Calculated properties

Compound & Symmetry & Case & Method & Remark & Result \\
\hline
the transition state of the gas-phase reaction Hf(CH3)2Cp2 + cyclo[CH2SiH2CH2SiH2] → Hf(CH2SiH2CH2SiH2CH3)(CH3)Cp2 & - & singlet path; second reactant: a molecular model of a carbosilane ring of two Si; surface modeled: a low-k organosilicate & ωB97X-D3(BJ) & another of the model's groups binds in the highest saddle, which may lie too low & Hf-C distance (breaking bond) 2.60 Å; Hf-C Mayer bond order (breaking bond) 0.54; Si-C distance (breaking bond) 2.04 Å; Si-C Mayer bond order (breaking bond) 0.71; Hf-C distance (forming bond) 2.53 Å; Hf-C Mayer bond order (forming bond) 0.47 \\
monoclinic InGaZnO$_{4}$ & P2/m, no. 10 & Li$_{\mathrm{Zn}}$–Si$_{\mathrm{Ga}}$ complex, ordered cation sublattice, most stable configuration taken separately for each charge state & HSEsol & not checked against measurements & relaxation volume (charge 0) -4.9 Å³; slope of the formation energy with tensile biaxial strain in the (001) plane (charge 0) 113 meV/%; slope of the formation energy with tensile strain under uniaxial stress along [100] (charge 0) 14 meV/% \\
Ti_3 on clean TiC(100) & - & unreacted with the surface & r2SCAN+rVV10 & this method missed its lab check & energy of the heaped or upright form less the flat-lying form 2.40 eV \\
the reaction TiCp2* + H* → Ti(Cp)* + CpH* on N/Ti-terminated TiN(100) & - & - & harmonic transition-state theory on rev-vdW-DF2 & this method missed its lab check on barriers; the saddle is only one stage's, and another may be higher; DFT didn't follow the whole path & log10 of the forward rate constant in s⁻¹ (200 °C, per site at unit coverages) 3.2; log10 of the forward rate constant in s⁻¹ (300 °C, per site at unit coverages) 4.9; log10 of the forward rate constant in s⁻¹ (400 °C, per site at unit coverages) 6.1; log10 of the backward rate constant in s⁻¹ (300 °C, per site at unit coverages) 9.7 \\
GaAs & - & Ga$_{\mathrm{As}}$, charge -1, spin 1/2, about C3v symmetry, nucleus: As with 4 Ga at 2.44 to 2.48 Å, 3.95 Å from the atom with the most spin, mean of 3 alike & r2SCAN on HSE06 geometries & - & quadrupole coupling eQVzz/h of ⁷⁵As -15.9 MHz; net spin on the atom (in its Voronoi cell) 0.037 electrons \\
the first intermediate in the aqueous cleavage of the Ge-Ge bond of Ge(GeH3)(OH)2-GeH3 (a cluster model of germanium) by water & - & 3 further explicit waters, in pure water, associative path; at this point: adduct & ωB97M-V/SMD//B3LYP-D4 & - & Ge-Ge Wiberg bond order (bond to the leaving group) 0.93; intrinsic atomic orbital charge on the central Ge 0.93 e; intrinsic atomic orbital charge on the leaving Ge 0.24 e \\
gas-phase dissociative ionization e⁻ + Mg(SMe)2 → Mg(SMe)⁺ + SMe + 2 e⁻ & - & - & CCSD(T)//ωB97X-D3(BJ) & not checked against measurements & thermochemical threshold energy at 0 K 10.28 eV \\
InSb & - & Sn$_{\mathrm{In}}$ & r2SCAN+rVV10 & - & Bader charge of the Sn atom (defect charge +1) 0.42 e \\
Ru grown pseudomorphically on Ir(111) & - & - & PBEsol & the same calculation in r2SCAN+rVV10 missed its lab check on wetting & energy per atom to add monolayer 1 from the unstrained bulk metal (negative if it wets) 0.23 eV; energy per atom to add monolayer 2 from the unstrained bulk metal -0.11 eV; energy per atom to add monolayer 3 from the unstrained bulk metal -0.04 eV; change in surface energy from the first monolayer, against the bulk metal 0.57 J/m²; binding energy per atom of the first monolayer against free atoms (positive if bound) 7.54 eV; energy per atom to bury the first monolayer under the substrate's top layer -0.35 eV \\
Si adatom on the terminating Pt layer of the I4/mmm Pt$_{2}$Si(101) slab & - & lowest-energy termination, no surface reconstruction & r2SCAN + transition-state theory with r2SCAN vibrations & this method missed its lab check on pure metals' adatoms; this ideal face wouldn't be stable in equilibrium & log10 of the defect's own diffusion coefficient in cm²/s at 300 °C (along [010]) -5.9; log10 of the surface mass-transport diffusivity δD in cm³/s at 100 °C (along [010], stoichiometric crystal) -29.3; log10 of the surface mass-transport diffusivity δD in cm³/s at 300 °C (along [010], stoichiometric crystal) -22.6; log10 of the surface mass-transport diffusivity δD in cm³/s at 400 °C (along [010], stoichiometric crystal) -20.8 \\
non-crystalline In-Ga oxide of metal composition In:Ga = 3:1 & - & In atom (bonded to 6 O; 2.74 Å from the defect) at interstitial H (charge -1; as a hydroxyl; nearest metals Ga at 2.5 Å, Ga at 2.5 Å, In at 2.5 Å, In at 2.6 Å and In at 2.7 Å) & HSE06 on r2SCAN geometries & such values missed their lab check, which had only other elements; a learned potential made the glass; metals trap two of the electrons, and in HSE06 such forms are almost never as stable as charge +1; the sign means little, as η is near 1 & quadrupole coupling C_Q of ¹¹⁵In 257 MHz \\
a-SiO$_{2}$ slab with 4.1 surface OH per nm² & - & tetrakis(ethylmethylamido)hafnium adsorbed on a full inhibitor layer of butylphosphonic acid (bound by BuPO3H2 + OH* → PC4H10O3* + H2O; 3.4 per nm²), less one molecule per cell,, surface cell area 1.45 nm² & r2SCAN+rVV10 & one patch of a glass that a learned potential made; the slab has a lower form & shortest distance from the molecule's N to the surface's H 1.65 Å; shortest distance from the molecule's Hf to an inhibitor's O 2.26 Å; height of the precursor's Hf above the undisturbed layer's top heavy atom -2.9 Å; net Bader charge of the adsorbed molecule 0.09 e \\
surface reaction CH$_{2}$CHC(O)CHCHCHC(ads) + O(ads) → CH$_{2}$CHC(O)CHCCHC(ads) + OH(ads) on Rh(111) & - & - & optB88-vdW//rev-vdW-DF2 & not checked against measurements & reaction energy (each species adsorbed separately) 0.41 eV \\
Si & Fd-3m & ordered alloy with C on 1 of 32 Si sites, neutral Si31C cell of symmetry I-43m, in tension along [111], other stresses relaxed & r²SCAN & - & transverse strain (along [1-10], at 1% tensile strain) -0.2 %; transverse strain (along [1-10], at 2.5% tensile strain) -0.4 %; transverse strain (along [1-10], at 5% tensile strain) -0.7 %; transverse strain (along [1-10], at 7.5% tensile strain) -1.0 %; transverse strain (along [1-10], at 10% tensile strain) -1.2 %; transverse strain (along [1-10], at 12.5% tensile strain) -1.4 % \\
cubic Ir & Fm-3m, no. 225 & P–vacancy complex, equilibrium vacancies, 1 bar PH$_{3}$ + 1 bar H$_{2}$, compound formation excluded & PBEsol on rescaled r2SCAN geometries & not checked against measurements & log10 of the solubility in P atoms per host atom (100 °C) -9.7; log10 of the solubility in P atoms per host atom (400 °C) -4.3 \\
cubic IrAl & Pm-3m, no. 221 & unsupported nanowire of diameter 0.96 nm with its axis along [100], made, 16 atoms/cell, cell formula Al$_{8}$Ir$_{8}$ & RPBE on rescaled r2SCAN geometries & - & density of states at the Fermi level 0.428 states/(eV atom) \\